Within r²SCAN+rVV10, a BaAgAs(10$\bar{1}$2) slab [P6$_{3}$/mmc] is found to have an ionisation energy of 3.21 eV.

a Fr$_{2}$AgBiBr$_{6}$(100) slab [Fm$\bar{3}$m] was studied in r²SCAN, where its surface energy σ equals 0.19 J m⁻².

Within r²SCAN+rVV10, GeSb$_{2}$S$_{4}$ [R$\bar{3}$m] is found to have a magnetic moment of 0.00 Bohr magnetons per atom.

Within r²SCAN+rVV10, a 1T-Sc$_{2}$CCl$_{2}$(0001) slab [P$\bar{3}$m1] is found to have a surface energy σ of 0.13 J m⁻².

Within r²SCAN, Ga2Ti5N3 [R-3m] is found to have a computed band gap of 0.00 eV.

Ca$_{2}$Y$_{2}$O$_{5}$ [Cmcm] was studied in r²SCAN, where its E$_{form}$ equals -3.52 eV per atom.

Fe$_{3}$Sb$_{2}$ [R$\bar{3}$m] was studied in r²SCAN+rVV10, where its max. atomic moment equals 2.76 μB, its μ_0M_s equals 1.11 T, its abs(P(E$_{F}$)) equals 71 % and its energy of the lowest non-ferromagnetic order relative to the ferromagnetic state equals 20 meV per magnetic atom.

Within r²SCAN+rVV10, Cu$_{3}$Zn$_{2}$O$_{5}$ [C2/m] is found to have a ρ of 6.79 g/cm³, an energy above the lowest-energy combination of other phases of 64 meV/atom and an atomization energy per atom of 4.08 eV per atom.

SrWBS$_{5}$ [C2/m] was studied in r²SCAN, where its E$_{form}$ equals -0.93 eV per atom.

The (001) surface of Zr3TaTc4C4 [Pma2] was studied in PBEsol, where its surface energy σ equals 1.90 J m⁻².

Within r²SCAN+U, TiNb$_{3}$O$_{6}$ [R$\bar{3}$] is found to have a ρ of 5.36 g/cm³ and an energy above the lowest-energy combination of other phases of -42 meV/atom.

SnMoO$_{4}$(TeO$_{3}$) [P1] was studied in r²SCAN, where its magnetic moment equals 0.00 Bohr magnetons per atom.

PtHg [C2/m] was studied in r²SCAN, where its ρ equals 16.78 g/cm³, its energy above the lowest-energy combination of other phases equals 97 meV/atom, its atomization energy per atom equals 3.09 eV per atom and its total DOS at the Fermi energy equals 0.45 per eV per atom.

Cu2NbO3 [P6/mmm] was studied in r²SCAN, where its ρ equals 5.57 g/cm³, its energy above the lowest-energy combination of other phases equals 231 meV/atom, its atomization energy per atom equals 5.37 eV per atom and its total DOS at the Fermi energy equals 0.29 per eV per atom.

Within r²SCANh, LaSc(BH$_{4}$)$_{6}$ [P$\bar{3}$1c] is found to have an E$_{form}$ of -0.31 eV per atom.

CaCu3TiTc3O12 [R-3] was studied in r²SCAN+U, where its ρ equals 6.08 g/cm³.

Within r²SCAN+rVV10, Ba4Ti3V(BO3)8 [R-3c] (remark: the magnetic order is undecided) is found to have a max. atomic moment of 0.82 μB, a μ_0M_s of 0.02 T and an energy of the lowest non-ferromagnetic order relative to the ferromagnetic state of 0.0 meV per magnetic atom.

Lu$_{4}$O$_{5}$ [I4/m] was studied in r²SCAN, where its ρ equals 10.66 g/cm³, its energy above the lowest-energy combination of other phases equals 292 meV/atom, its atomization energy per atom equals 6.78 eV per atom and its total DOS at the Fermi energy equals 0.26 per eV per atom.

Within HSE06, ZrNb$_{2}$O$_{6}$ [P2$_{1}$/c] is found to have an E$_{form}$ of -2.94 eV per atom.

Sr$_{2}$RuO$_{5}$ [C2] was studied in r²SCAN, where its max. atomic moment equals 0.95 μB, its μ_0M_s equals 0.00 T and its energy of the lowest non-ferromagnetic order relative to the ferromagnetic state equals -23 meV per magnetic atom.

Within r²SCAN, Ca$_{3}$Ni$_{5}$ [P6$_{3}$/mmc] is found to have a B$_{0}$ of 83 GPa.

Ni$_{2}$WAl [P$\bar{1}$] was studied in r²SCAN, where its computed band gap equals 0.00 eV.

an AgFeF$_{5}$(111) slab [C2/c] was studied in r²SCAN+U (remark: may be polar), where its surface energy σ equals 0.58 J m⁻².

Within r²SCAN+rVV10, TiMn$_{3}$RuP$_{4}$ [P2$_{1}$/m] is found to have an E$_{form}$ of -0.69 eV per atom.